Calculated properties

compound; symmetry; method; atomic volume [Å3/atom]
CaSmSi2; Pmmn, no. 59; r²SCAN; 23.4